Calculated properties

Task: estimate the strained cells' stresses (r2SCAN) result for cubic Cu3Sc3Sb4 [I-43d] (temperature: 300, bands: hse06, carriers: holes, doping: 19).
Answer: longitudinal modulus, as AMSET was given it 150 GPa

Task: estimate the strained cells' stresses (r2SCAN+rVV10) result for SbAsTe3 [Pnma].
Answer: longitudinal modulus, as AMSET was given it 44 GPa

Q: What does strained cells' stresses (r2SCAN) give for SnGeTe2 [Pmc21]?
A: The longitudinal modulus, as AMSET was given it is 36 GPa.

Task: estimate the strained cells' stresses (r2SCAN+rVV10) result for cubic In6CdAs4Se4 [F-43m] (temperature: 600, bands: hse06, carriers: holes, doping: 19).
Answer: longitudinal modulus, as AMSET was given it 75 GPa

Q: What does r2SCAN give for Na2ZnPbSn4 [P1] (temperature: 600, carriers: holes, doping: 19)?
A: The longitudinal modulus, as AMSET was given it is 62 GPa.

Task: estimate the strained cells' stresses (r2SCAN+rVV10) result for monoclinic ordered Mg0.5Cd0.5Te0.75Se0.25 [C2].
Answer: longitudinal modulus, as AMSET was given it 61 GPa

Task: estimate the strained cells' stresses (r2SCAN+rVV10) result for rhombohedral CaTl2S2 [R-3m] (temperature: 900, bands: hse06, carriers: holes, doping: 19).
Answer: longitudinal modulus, as AMSET was given it 50 GPa

Q: What does strained cells' stresses (r2SCAN+rVV10) give for orthorhombic Hf2YCsTe6 [Cmc2_1] (temperature: 900, bands: hse06, carriers: holes, doping: 19)?
A: The longitudinal modulus, as AMSET was given it is 33 GPa.

Task: estimate the strained cells' stresses (r2SCAN+rVV10) result for tetragonal ordered TlIn0.5Al0.5Te2 [P4/nbm] (temperature: 600, bands: hse06, carriers: electrons, doping: 19).
Answer: longitudinal modulus, as AMSET was given it 49 GPa

Q: What does strained cells' stresses (r2SCAN+rVV10) give for orthorhombic ordered ZnSb0.5As0.5 [Pca2_1] (temperature: 600, bands: hse06, carriers: holes, doping: 19)?
A: The longitudinal modulus, as AMSET was given it is 119 GPa.

Task: estimate the strained cells' stresses (r2SCAN+rVV10) result for cubic TaAg3Se4 [P-43m] (temperature: 900, bands: hse06, carriers: electrons, doping: 19).
Answer: longitudinal modulus, as AMSET was given it 36 GPa

Task: estimate the strained cells' stresses (r2SCAN) result for cubic RhBiTe [P2_13] (temperature: 600, bands: hse06, carriers: electrons, doping: 19).
Answer: longitudinal modulus, as AMSET was given it 182 GPa